DFT results

AlN (wurtzite), Er content 4.17% of cation sites, stress-free, one quasi-random Al46Er2N48 cell / HSE06 on r²SCAN+rVV10 geometries (remark: this method missed its lab check; 4f levels left out) / calculated energy band gap (counting any defect levels): 5.43 eV
polar orthorhombic (Pca21) HfO2 with Sc on 12.5% of the cation sites and Nb on 12.5% of the cation sites, stress-free, one quasi-random Hf24Sc4Nb4O64 cell, uniform polarization reversal through the tetragonal structure / HSE06 on r²SCAN+rVV10 geometries / calculated energy band gap (at the transition state): 4.76 eV
O-deficient, Sr-doped monoclinic Hf0.5Zr0.5O2 (P21/c), 3.12% of cation sites holding Sr and 1.56% of O sites empty for charge neutrality, clamped to the polar phase's (111) plane at +2% biaxial strain, in its own lowest orientation, one quasi-random Zr16Hf15SrO63 cell / HSE06 on r²SCAN+rVV10 geometries (remark: not checked against measurements) / calculated energy band gap (counting any defect levels): 5.17 eV
Ba-substituted perovskite SrTiO3 (4 Ba on Sr sites per 8 formula units), one quasi-random cell, (001) film clamped to the lattice of SrRuO3, space group P42mc / LDA (remark: not checked against measurements; for one orientation of the dopants) / calculated energy band gap: 1.85 eV